In5Al2As4P3 (#160), sheared by +2.25% between the [1-100] and [0001] axes by DFT-PBEsol (remark: without LO-TO splitting) -> top optical phonon 426 cm-1
V6Mo3ZnW2 (#71) by DFT-HSE06 (remark: without LO-TO splitting) -> top optical phonon 322 cm-1
AuZn5 (#189), (0001) plane strained biaxially by -1.5% by DFT-PBEsol (remark: without LO-TO splitting) -> top optical phonon 198 cm-1
Mg2Al2Se3Te2 (P-3m1) by LDA+U (remark: without LO-TO splitting) -> top optical phonon 462 cm-1
Sr3Hf3Sb2P4 (#2), using the Ba3Hf3Sb2P4 cell parameters by PET-MAD-S 1.6 (machine-learned potential) (remark: without LO-TO splitting) -> top optical phonon 296 cm-1
FePdCu2 (P4mm), -1% uniaxial strain along [100] by DFT-PBEsol (remark: without LO-TO splitting) -> top optical phonon 268 cm-1
caesium niobate (CsNbO3) (#160) by DFT (LDA) (remark: without LO-TO splitting) -> top optical phonon 594 cm-1
Sr2Ca2Sb2S (#139), using the Sr2Ca2Bi2S cell parameters by PET-OMat-S (machine-learned potential) (remark: without LO-TO splitting) -> top optical phonon 374 cm-1
LaIn2BiTe4 (#10) by BEEF-vdW (remark: doubtful: the pseudopotential, basis or grid may have caused an error; without LO-TO splitting) -> top optical phonon 134 cm-1
La2MgZnN (#123) by DFT-PBEsol (remark: without LO-TO splitting) -> top optical phonon 536 cm-1
GeSiC2 (P-4m2) by DFT-r2SCAN (remark: without LO-TO splitting) -> top optical phonon 795 cm-1
SrCu2Se2 (#139) by optPBE-vdW (remark: without LO-TO splitting) -> top optical phonon 174 cm-1